Computed values

Calculations on trigonal Cs2F6InLi (P-3m1, no. 164) with DFT-PBEsol yield a volume of 18 Å^3/atom.
With DFT (r2SCAN), we obtain for monoclinic Hf2N6Ti3Zr (C2/m, no. 12) (-1.6% uniaxial deformation along [100]) a volume of 11 Å^3/atom.